Compound  Space group  Case  Theory  Remark  Result
Na2I3BrF2  I4mm  -  PET-MAD-S 1.6 (machine-learned potential)  -  frequency of the lowest Γ-point optical mode (negative values denote imaginary frequencies) 40.59 cm^-1
Mg-Sc-Fe compound MgSc2Fe  P4/mmm  +2% biaxial strain in (001), no Poisson relaxation  DFT-PBEsol  -  frequency of the lowest Γ-point optical mode (negative values denote imaginary frequencies) 119.3 cm^-1
Mg-Zr-Pt compound MgZr2Pt9  P4/mmm  -  DFT-PBEsol  -  frequency of the lowest Γ-point optical mode (negative values denote imaginary frequencies) 66.35 cm^-1
Mn-Fe-Au-Ga compound MnFeAu4Ga2  P4/mmm  -  DFT-r2SCAN  -  frequency of the lowest Γ-point optical mode (negative values denote imaginary frequencies) 21.34 cm^-1
PdNi6  C2/m  -  EAM (force field)  -  frequency of the lowest Γ-point optical mode (negative values denote imaginary frequencies) 105.4 cm^-1
Mn16SnGe  C2/m  -  DFT-PBEsol  -  frequency of the lowest Γ-point optical mode (negative values denote imaginary frequencies) 78.72 cm^-1
Eu3Sn2Se2Te3  C2/m  -  DFT-PBEsol  -  frequency of the lowest Γ-point optical mode (negative values denote imaginary frequencies) 46.26 cm^-1
Pu-Rh compound PuRh3  Pm-3m  +1.2% (111) biaxial strain  DFT-PBEsol  -  frequency of the lowest Γ-point optical mode (negative values denote imaginary frequencies) 84.64 cm^-1
Ag-In compound Ag4In3  I4mm  -  MACE-MPA-0 (machine-learned potential)  doubtful: it relaxed to a cell whose proportions differ from the given one's by over 8%  frequency of the lowest Γ-point optical mode (negative values denote imaginary frequencies) 21.47 cm^-1
titanium tantalum zinc carbide Ti3TaZn2C2  P3m1  -  PET-MAD-S 1.6 (machine-learned potential)  -  frequency of the lowest Γ-point optical mode (negative values denote imaginary frequencies) 63.11 cm^-1
C26H17F2NO4  P-1  pressurized to 6 GPa  HSE06+D3(BJ)  doubtful: the cell isn't fully relaxed  frequency of the lowest Γ-point optical mode (negative values denote imaginary frequencies) 48.08 cm^-1
rubidium potassium mercury antimonide Rb3K2HgSb2  R-3m  -  PET-OMAD-S (machine-learned potential)  -  frequency of the lowest Γ-point optical mode (negative values denote imaginary frequencies) 32.05 cm^-1
C2H4O2SSe  Pc  -  HSE06+D3(BJ)  -  frequency of the lowest Γ-point optical mode (negative values denote imaginary frequencies) 35.57 cm^-1
Lu3CP  Cmcm  -  DFT-PBEsol  -  frequency of the lowest Γ-point optical mode (negative values denote imaginary frequencies) 59.67 cm^-1
Co-Cu-Sn compound Co3Cu3Sn2  Amm2  -  PET-OMat-S (machine-learned potential)  -  frequency of the lowest Γ-point optical mode (negative values denote imaginary frequencies) 84.79 cm^-1
Nb-Mo-Au compound Nb2MoAu2  I4/mmm  -  DFT-HSE06  -  frequency of the lowest Γ-point optical mode (negative values denote imaginary frequencies) 101.5 cm^-1
Pt-Pb-Ga compound Pt2PbGa2  P63/mmc  -  DFT-HSE06  -  frequency of the lowest Γ-point optical mode (negative values denote imaginary frequencies) 47.07 cm^-1
B5Al2As3Sb4  R3m  -  PET-OMAD-S (machine-learned potential)  -  frequency of the lowest Γ-point optical mode (negative values denote imaginary frequencies) 36.58 cm^-1
BeMg3S2Se2  R3m  -  PET-OMAD-S (machine-learned potential)  -  frequency of the lowest Γ-point optical mode (negative values denote imaginary frequencies) 39.08 cm^-1
lanthanum uranium oxide La6UO12  R-3  +1.5% (0001) biaxial strain  DFT-r2SCAN  -  frequency of the lowest Γ-point optical mode (negative values denote imaginary frequencies) 84.55 cm^-1; average high-frequency dielectric constant 4.282; long-wavelength index of refraction (isotropic average) 2.069; birefringence n_∥ − n_⊥ relative to the optic axis -0.043
C2H7N3O2  P-1  pressurized to 2 GPa  HSE06+D3(BJ)  -  frequency of the lowest Γ-point optical mode (negative values denote imaginary frequencies) 80.32 cm^-1
yttrium ruthenium silicide YRu4Si6  I-42m  -  PET-OMat-S (machine-learned potential)  -  frequency of the lowest Γ-point optical mode (negative values denote imaginary frequencies) 39.64 cm^-1
strontium cobalt indium oxide Sr2CoIn2O6  C2/m  -  PET-OMat-S (machine-learned potential)  -  frequency of the lowest Γ-point optical mode (negative values denote imaginary frequencies) -85.28 cm^-1
Rb2SCl4Br2  I4/mmm  -  DFT-PBEsol  -  frequency of the lowest Γ-point optical mode (negative values denote imaginary frequencies) 32.20 cm^-1; average high-frequency dielectric constant 4.173; long-wavelength index of refraction (isotropic average) 2.043; birefringence n_∥ − n_⊥ relative to the optic axis 0.161